Calculated properties

- atomic Cl on the Al-terminated Al3Ti(110) surface, 1.4 Cl atoms/nm², most stable site: RPBE on rescaled rev-vdW-DF2 geometries (remark: the same calculation in rev-vdW-DF2 missed its lab check on pure metals) adsorption energy (Cl taken from gaseous HCl minus ½ H2, negative if exothermic) -1.05 eV
- bare InP(110), reaction InCH3(g) → InCH3* (adsorption of a growth species), 1.47 nm² cell: HSE06-D3(BJ)//r2SCAN+rVV10 (remark: not checked against measurements) adsorption energy (negative if bound) -2.01 eV